Computed values

MoWTeSe3 [P-6m2, hexagonal] by r2SCAN+rVV10 => me* 0.77 m_e
cesium lithium manganese chloride CsLiMnCl4 [P21/m, monoclinic] by r2SCAN+U+rVV10 => energy separation to the next valence band of the same spin 0.27 eV
tantalum tungsten selenide TaWSe4 [Pm, monoclinic] by r2SCAN+rVV10 => mean atomic volume 21.3 Å³/atom
CrCoGeO6 [P42nm, tetragonal] by HSE06 hybrid DFT => calculated band-gap energy 1.04 eV
intermetallic CaLaPdZn [Amm2, orthorhombic] by r2SCAN meta-GGA => dNN(Pd–Zn) 2.72 Å, dNN(La–Pd) 3.07 Å, dNN(Ca–Zn) 3.09 Å
Ca2MgGa6 [P-3m1] by r2SCAN meta-GGA => average Bader volume of Ca 14.7 Å^3, average Bader volume of Mg 7.2 Å^3, average Bader volume of Ga 24.4 Å^3
uranium tungsten silicide U2W3Si4 [P21/c, monoclinic] by r2SCAN meta-GGA => saturation magnetization 0.34 T, spin polarization ratio at the Fermi level 28 %
Ca9Sn5 [R-3] by r2SCAN meta-GGA => average Bader volume of Ca 17.2 Å^3, average Bader volume of Sn 58.9 Å^3
BaSr2RuO6 [P21/c] by r2SCAN meta-GGA => elastic modulus c44 36.1 GPa, elastic modulus c55 40.9 GPa, elastic modulus c66 29.9 GPa, elastic modulus c15 -1.5 GPa, elastic modulus c25 -16.5 GPa, elastic modulus c35 17.0 GPa
C9H15NO7 [P21] by r2SCAN+rVV10 => dNN(H–O) 0.98 Å, dNN(H–N) 1.03 Å, dNN(C–H) 1.08 Å, dNN(C–O) 1.25 Å, closest C–C contact distance 1.39 Å
LaSc(BO3)2 [R-3] by r2SCAN meta-GGA => G 51.4 GPa, E 138 GPa, Poisson's ratio 0.34, density ρ 4.24 g cm⁻³, bulk modulus B 137 GPa, universal anisotropy index (5G_V/GR + KV/KR − 6) 1.9
thermessaite (K2AlSO4F3) by r2SCAN meta-GGA => me* 0.55 m_e